DFT results

Compound & System & Theory & Remark & Result \\
\hline
hydroxylated monoclinic HfO2(-111), with 2.3 terminal OH, 2.3 bridging OH and 2.3 H2O per nm² & C atom (in C5H7O2; bonded to H and 2 C) of reacted acetylacetone (enol) (split into C5H7O2 (on Hf) and H (on O)), coverage 0.76 per nm² & PBEsol ΔSCF on r²SCAN+rVV10 geometries & not checked against measurements; other products may be lower & core-level C 1s binding-energy shift (relative to C bonded to H and 2 C in gaseous Hacac) -1.15 eV \\
OCH₃-terminated α-cristobalite SiO₂(101) (4.9 OCH₃/nm²) & C atom (in C6H6N; bonded to 2 C and N) of reacted aniline (split into C7H9N (with CH3 from the slab, with no bond to the surface) and H (on O)), coverage 0.61 per nm² & HSE06 ΔSCF on r²SCAN+rVV10 geometries & not checked against measurements; other products may be lower & core-level C 1s binding-energy shift (relative to C bonded to N and 2 C in gaseous aniline) -1.01 eV \\
clean Cu(111) surface & C atom (bonded to 2 H and 2 C; one of 2 alike) of intact adsorbed BuSH, coverage 1.14 per nm² & PBEsol ΔSCF on r²SCAN+rVV10 geometries & not checked against measurements; the hole is probably overscreened in this small cell & core-level C 1s binding-energy shift (relative to C bonded to 2 H and 2 C in gaseous BuSH, the lower in binding energy of 2 such, after adding the adsorbate-free surface's work function) -0.90 eV \\
F-terminated Si(100)-(2×1) (one F per dimer atom) & C atom (bonded to 3 H and N; C-N 1.44 Å; one of 6 alike) of intact adsorbed Zr(NMe2)4, coverage 0.85 per nm² & HSE06 ΔSCF on r²SCAN+rVV10 geometries & not checked against measurements; at best metastable, as a reacted form is lower & core-level C 1s binding-energy shift (relative to C bonded to 3 H and N in gaseous Zr(NMe2)4, a mean over 8 such atoms) 0.62 eV \\
bare (100)-oriented germanium surface with asymmetric dimers in a primitive (2×2) pattern & C atom (bonded to 3 H and N; one of 3 alike) of intact adsorbed NMe3, coverage 0.78 per nm² & PBEsol ΔSCF on r²SCAN+rVV10 geometries & not checked against measurements & core-level C 1s binding-energy shift (relative to C bonded to 3 H and N in gaseous NMe3) -0.42 eV \\
a-InGaZnO₄ (6.9 OH/nm²) & C atom (bonded to 3 H and N; one of 10 alike) of intact adsorbed Ta(NMe2)5, coverage 0.86 per nm² & HSE06 ΔSCF on r²SCAN+rVV10 geometries & not checked against measurements; one small patch, and a learned potential made the glass; the surface is metastable, as it has a lower form; at best metastable, as a reacted form is lower & core-level C 1s binding-energy shift (relative to C bonded to 3 H and N in gaseous Ta(NMe2)5) -0.71 eV \\
clean W(110) surface & C atom (bonded to 3 H and C; one of 4 alike) of intact adsorbed SiH3(NiPr2), coverage 0.88 per nm² & RPBE ΔSCF on r²SCAN+rVV10 geometries & not checked against measurements; partly dissociated, with a bond stretched by over 18%; at best metastable, as a reacted form is lower; the hole is probably overscreened in this small cell & core-level C 1s binding-energy shift (relative to C bonded to 3 H and C in gaseous SiH3(NiPr2), after adding the adsorbate-free surface's work function) -0.45 eV \\
Si₀.₅Ge₀.₅(100)(2×1) surface with one chlorine atom bonded to each end of every dimer & C atom (in C2H5Zn; bonded to 3 H and C) of reacted ZnEt2 (split into C2H5ClZn (with Cl from the slab, on Cl) and C2H5 (on Ge)), coverage 0.82 per nm² & r²SCAN ΔSCF on r²SCAN+rVV10 geometries & not checked against measurements; one random arrangement of the alloy; other products may be lower & core-level C 1s binding-energy shift (relative to C bonded to 3 H and C in gaseous ZnEt2) -0.44 eV; initial-state part of the C 1s shift (relative to C bonded to 3 H and C in gaseous ZnEt2) 0.78 eV; final-state (screening) part of the C 1s shift (relative to C bonded to 3 H and C in gaseous ZnEt2) -1.22 eV \\
bare m-ZrO₂(-111) surface & C atom (in C6H18N3Zr; bonded to 3 H and N; C-N 1.47 Å; one of 5 alike) of reacted Zr(NMe2)4 (split into C6H18N3Zr (on O and Zr) and C2H6N (on Zr)), coverage 0.75 per nm² & r²SCAN ΔSCF on r²SCAN+rVV10 geometries & not checked against measurements; other products may be lower & core-level C 1s binding-energy shift (relative to C bonded to 3 H and N in gaseous Zr(NMe2)4, a mean over 8 such atoms) -0.34 eV; initial-state part of the C 1s shift (relative to C bonded to 3 H and N in gaseous Zr(NMe2)4, a mean over 8 such atoms) 0.80 eV; final-state (screening) part of the C 1s shift (relative to C bonded to 3 H and N in gaseous Zr(NMe2)4, a mean over 8 such atoms) -1.14 eV \\
4H-silicon carbide & Si on the C site adjacent to Si on the C site, 4H polytype, charge 0, on the C site with 4 Si at 1.89 Å and the C site with 4 Si at 1.88 to 1.90 Å, atom: C with 4 Si at 1.86 to 1.89 Å, 5.4 Å from the defect & HSE06 ΔSCF on r²SCAN geometries & such values missed their lab check & core-level C 1s binding-energy shift (relative to the same site in the perfect crystal) -0.13 eV; core-level C 1s binding-energy shift (relative to the mean over C's sites in the perfect crystal) -0.11 eV \\
polar-face SiO₂/4H-SiC interface model 4 & C atom (bonded to 1 N at 1.43 Å and 3 C at 1.64 to 1.69 Å; bonded to the added N; 0.9 Å into the 4H-SiC from the interface at the Si face (0001) of 4H-SiC) at a regular C-C bond with added NH (charge 0; 0.1 Å into the 4H-SiC from the interface at the Si face (0001) of 4H-SiC) in a stack & r²SCAN ΔSCF on HSE06 geometries & atoms' shifts narrowly missed their lab check; one small model of the interface; a bond of the stack has broken; the named bond stays whole, and another breaks & core-level C 1s binding-energy shift (relative to the mean line inside the 4H-SiC without the defect) 3.63 eV \\